Computed values

crystal, space group, case, functional, result, experiment
Ti2CN, R-3m, helium interstitial defect, DFT (PBEsol), binding energy of a single interstitial He atom -4.89 eV; ΔV on adding one He atom 6.0 Å3; change in total magnetization of the cell upon insertion of one He atom 0.00 μ_B, -
W2TmCsO8, C2/c, -, hybrid DFT (HSE06), volume per atom 13.6 A^3/atom, -
β-diniobium nitride, -, -, DFT (r2SCAN), density 8.21 g/cm³; energy relative to the most stable decomposition products -149 meV/atom; E_coh per atom 6.94 eV atom⁻¹; D(EF) 0.37 per eV per atom, Nb2N (phase not stated): density = 8.08 g/cm³
WO2F2, Pmc21, (100) surface, r2SCAN+rVV10, EA (semi-local DFT) 6.14 eV; semilocal ionization energy 9.13 eV, -